crystal; space group; case; functional; remark; result
AuCoO₂; P6₃/mmc, no. 194; Ni_Co, site fraction 1/8; RS-DDH; doubtful; computed widest DOS gap near the Fermi level EF 0.305 eV
Hf₂TiGeO₈; P2, no. 3; Ge_Hf× (site 2 of 2), 36-atom supercell; GW (G₀W₀@r²SCAN); -; "computed widest DOS gap near the Fermi level EF 5.174 eV; computed occupied-unoccupied gap 5.174 eV"